[RPBE] Mg at the Σ3 (112)[1-10] symmetric tilt grain boundary in fcc Rh, one solute atom per 0.71 nm² (remark: the same calculation in r2SCAN missed its lab check): E_seg at the most favorable segregation site, relative to a substitutional site in bulk Rh (negative if bound) = -0.20 eV